Calculated properties

crystal, symmetry, case, functional, remark, result
self-diffusion of Ir along the fcc Ir Σ9[1-10](114) STGB, -, -, PBEsol, the same calculation in r2SCAN missed its lab check, diffusion barrier of the Ir vacancy along [1-10] 1.08 eV; diffusion barrier of the Ir vacancy along [22-1] 1.95 eV; activation energy for Ir self-interstitial migration along [1-10] 0.48 eV; activation energy for Ir self-interstitial migration along [22-1] 3.22 eV
H transfer to the surface (SiH3N(CH3)2* → SiH2N(CH3)2* + H*) on the Si-terminated (112) slab of tetragonal MoSi2 with a preadsorbed O layer of 12.1 atoms nm⁻², -, surface cell area 1.24 nm², r²SCAN+rVV10//rev-vdW-DF2, the same calculation in rev-vdW-DF2 missed its lab check on clean surfaces' barriers; the layer has a lower arrangement that the search missed; the surface itself rearranges; may include a further rebuilding of the surface; any barrier to entering the layer is left out, apparent activation energy relative to the gas-phase reactant -0.04 eV
Ge3≡Ge• dangling bond near the HfO2/Ge(001) interface, -, "0.7 Å into the Ge from interface 2, the lower (001) face of Ge against HfO2, total charge 0, reaction: Ge• + H2 → Ge-H + H", HISS, "one path at one site in one model; the released atom ends up bonded, not free; an end point may not be fully relaxed; may include a change elsewhere in the stack; the path dips below its start; not checked against measurements", ΔE = E_final − E_initial 0.17 eV
Ta, Im-3m, "under a constant hydrostatic pressure of 4 GPa, in tension along [111], other stresses relaxed, stress and strain counted from the hydrostatic state", PBEsol, not checked against measurements; in r2SCAN an instability sets in before the peak, ideal strength in tension (first peak of the true stress vs. strain curve) 32.5 GPa; nominal tensile strain at the stress maximum 35 %
Cu5Sn2S7, "C2, monoclinic", r2SCAN-optimized geometry with lattice parameters b < c < a, r²SCAN + Boltzmann transport with a constant mean free path, not checked against measurements, "three-axis average of the transverse orbital MR at a field-mean free path product of 100 T nm 1.6 %; three-axis average of the transverse orbital MR at a field-mean free path product of 1000 T nm 39 %; longitudinal orbital MR (three-axis average, field × mean free path = 100 T nm) 0.96 %; longitudinal orbital MR (three-axis average, field × mean free path = 1000 T nm) 23 %"
"H-transfer step from adsorbed CCHCHCO to the W(110) surface, CCHCHCO* → CCCHCO* + H*", -, -, r²SCAN+rVV10//rev-vdW-DF2, not checked against measurements, ΔE_rxn (species adsorbed separately) -0.04 eV
the aqueous oxidation of the Ge-Si bond of Ge(SiH3)(OH)2-SiH3 (a cluster model of SiGe) by H2O2 with HF, -, "3 further explicit waters, etchant at 1 mol/L, its parts already together, multistep oxidation", r²SCAN-D4/SMD//B3LYP-D4, "this method missed its lab check; no saddle was found, so a constrained structure stands in for it", "ΔG (separated reactants → TS4, Si–O bond forms, T = 25 °C) 30.8 kJ/mol"
RuAl, Pm-3m, "Pd on Al's site at the antiphase boundary on (110), with a shift of 1/2[1-11], after sliding sideways from the ideal structure", r2SCAN, not checked against measurements, segregation energy at the site closest to the fault plane (negative = bound) -0.550 eV
Zr(NMe2)4 adsorbed on amorphous HfO2 with 6.7 OH per nm², -, "molecular adsorbate, areal density 0.84 nm⁻²", r²SCAN+rVV10, "one small patch, and a learned potential made the glass; at best metastable, as a reacted form is lower in r2SCAN+rVV10; a bond of the surface opens", deformation energy of the substrate 1.00 eV; E_def(adsorbate) 1.06 eV; adsorbate-surface interaction energy E_int at the adsorbed geometry -4.22 eV; non-local dispersion part of the adsorption energy -0.69 eV
clean TiN (100) facet, -, "reaction [C6H5N]H* + MoF6 → [C6H5N]MoF5* + HF at a full inhibitor layer of aniline (bound by aniline → C6H6N* + ½ H2; 4.5 per nm²), less one molecule per cell,, 1.78 nm² supercell", r²SCAN+rVV10, -, Bader charge on the reacting N atom in the transition state -1.31 e; Bader charge on the reacting H atom in the transition state 0.68 e; Bader charge on the reacting Mo atom in the transition state 2.47 e; Bader charge on the reacting F atom in the transition state -0.74 e
gas-phase reaction SiEt4 + HF → SiEt3F + C2H6, -, -, ωB97M(2)//PBE0-D3(BJ), -, 298 K reaction enthalpy -151.5 kJ/mol
amorphous Al2O3 surface with an OH density of 7.2 nm⁻², -, "reaction [C2H3O2]* + Mo(PhEt)2 → [C2H3O2]Mo(PhEt)* + PhEt (Mo(PhEt)2 = bis(ethylbenzene)molybdenum) at a full inhibitor layer of acetic acid (bound by AcOH + OH* → C2H3O2* + H2O; 5.4 per nm²), supercell area 1.11 nm², p_gas = 10 Pa", transition-state theory on r²SCAN+rVV10, not checked against measurements; an unconfirmed saddle; one patch of a glass that a learned potential made; the reference layer relaxed to a lower form; the slab has a lower form; with estimated vibrations, Arrhenius Ea of the reaction from the adsorbed state at 250 °C 1.41 eV; base-10 logarithm of the Arrhenius A factor for reaction from the adsorbed precursor state in s⁻¹ at 250 °C 13.0; log10(k/s⁻¹) from the adsorbed state at 250 °C -0.5; decadic logarithm of the reaction probability per incident molecule at 250 °C -12.5
Q³ α-cristobalite SiO2(101) surface (4.9 SiOH nm⁻²), -, "band of the antisymmetric Hf-Cl stretch of Cl bonded to Hf (one mode per cell) at the reacting site before the step O-HfCl3* + H2S → O-HfCl2(SH)* + HCl (earlier: HfCl4 binds at O-H and loses Cl as HCl), cell area 1.6 nm²", PBEsol, "not checked against measurements; less sure, as it couples to atoms that were held", IR intensity per cell from the dynamic dipole normal to the surface 5.2 km/mol
TiCuSi, "Pnma, orthorhombic", "structure optimized with r2SCAN, axes chosen so that c > a > b", LAK, -, ballistic conductance per unit area across the (111) plane 0.386 ×10¹⁵ S/m²
reactant complex of the gas-phase ligand exchange Cu(acac)2 + BH3 → CuH(acac) + BH2OC(CH3)(CHC(CH3)(O)), -, doublet; acac: acetylacetonate, ωB97X-D3(BJ), -, copper–oxygen distance for the bond that the reaction cleaves 2.00 Å; copper-oxygen bond order from Mayer analysis for the bond that the reaction breaks 0.96; boron–hydrogen distance for the bond that the reaction cleaves 1.24 Å; boron-hydrogen bond order from Mayer analysis for the bond that the reaction breaks 0.87; Cu–H separation for the bond created by the reaction 2.10 Å; Cu-H MBO (bond formed on reaction) 0.11
surface reaction CHCHCHCCCHO_ads → CHCCCHO_ads + C2H2_ads over Mo(110), -, -, rev-vdW-DF2, not checked against measurements, ΔE_rxn (species adsorbed separately) -0.95 eV
wurtzite AlN co-doped with Ca (16.7% of cation sites) and Si (16.7% of cation sites), -, "zero stress, one Al32Ca8Si8N48 special quasirandom structure (SQS), single-domain", r²SCAN+rVV10, functionals disagree widely, clamped-ion e33 -0.46 C m⁻²; e33^int 1.51 C m⁻²
4H-silicon carbide, -, "fluorine incorporated on the carbon sublattice, 4H polytype, hexagonal (h) C site, neutral, 1 unpaired electron, F relaxed off the site, 1e20 defects/cm³", PBEsol (partly with r²SCAN force constants) + T-matrix and Boltzmann transport, "the same calculation in r2SCAN missed its lab check; leaves out scattering by the defect's spin or reorientation; from a small supercell, whose images affect the defect strongly; rough, as an atom is too loosely held to be harmonic", average rate of phonon scattering by defects at 2 THz 2.5 ns⁻¹; average rate of phonon scattering by defects at 3 THz 56 ns⁻¹; average rate of phonon scattering by defects at 4 THz 280 ns⁻¹; average rate of phonon scattering by defects at 6 THz 190 ns⁻¹; average rate of phonon scattering by defects at 8 THz 120 ns⁻¹; average rate of phonon scattering by defects at 12 THz 110 ns⁻¹
"GaN(0001), with NH2 on three in four of the top Ga atoms and NH3 on the rest", -, surface N atom (bonded to 4 Ga; 2.6 Å below the surface's top heavy atom; one of 12 alike), PBEsol ΔSCF on r²SCAN+rVV10 geometries, "its lab check passed, but had no case like this; the slab has an unscreened polarization field", N 1s photoelectron peak position on a vacuum-referenced binding-energy scale calibrated with one experimental line 401.14 eV
AbA CbC-stacked heterobilayer of Janus H-WSTe (Te-W-S from bottom to top) on MoSe2, -, "stacking notation starts at the bottom, capitals mark anions, common in-plane lattice imposed on the layers", r²SCAN+rVV10, not checked against measurements, calculated band-gap energy 0.5 eV
oxo-transfer reaction MoOCl4 + CO → MoCl4 + CO2 in the gas phase, -, -, PW6B95-D3(BJ)//ωB97X-D3(BJ), the same calculation in ωB97M-V missed its lab check on activation energies; a far lower saddle may exist, H(TS) − H(separated reactants) at 298 K on the singlet (S = 0) surface 143.2 kJ/mol
gaseous RuS2, -, name: ruthenium disulfide, PBE0-D3(BJ)//ωB97X-D3(BJ), "the singlet is spin-contaminated, so the true gap is probably about twice this; a ground state's spin is unsure", "singlet–triplet splitting ΔEST (singlet minus triplet, no ZPE) 0.15 eV"
"H-transfer step from adsorbed CH2CNH to the Cu(111) surface, CH2CNH* → CH2CN* + H*", -, -, RPBE//rev-vdW-DF2, not checked against measurements, ΔE_rxn (species adsorbed separately) -0.22 eV
amorphous In-Zn oxide (In:Zn = 1:5), -, "Zn atom (bonded to 4 O at 1.92 to 2.09 Å), defect-free, quenched sample 2", HSE06 on r²SCAN geometries, such values missed their lab check; a learned potential made the glass, C_Q(⁶⁷Zn) 27.8 MHz